DFT results

compound & space group & theory & density of states within about 0.4 eV of the Fermi level [states/eV per atom] \\
\hline
Ba2Au5Ge3 & P-4m2 & BEEF-vdW & 0.346 \\